First-principles data

Formula & Case & Functional & Remark & log10 of the ZPE-corrected forward rate constant in s⁻¹ at 125 °C & log10 of the ZPE-corrected forward rate constant in s⁻¹ at 400 °C \\
\hline
regular Al-Sn bond near the interface of amorphous Al2O3 on SnO(001) & 0.7 Å into the SnO from interface 1, total charge 0, reaction: Al-Sn + H2O → Al-OH + H-Sn & r2SCAN+rVV10 + transition-state theory with a kT/h prefactor & one path at one site in one model; an end point may not be fully relaxed; the reactants have a lower arrangement; not checked against measurements & -10.1 & -0.5 \\
a Si dangling bond (backed by two Ge and one O) near the interface of HfO2/SiO2 on Si0.75Ge0.25(001) strained to Si & 0.4 Å into the Si0.75Ge0.25 from interface 4, the lower (001) face of Si0.75Ge0.25 against SiO2, total charge 0, reaction: Si-H → H in one of that atom's back bonds & RPBE + transition-state theory with a kT/h prefactor & one path at one site in one model; the same calculation in HSE06 missed its lab check & -7.5 & 1.1 \\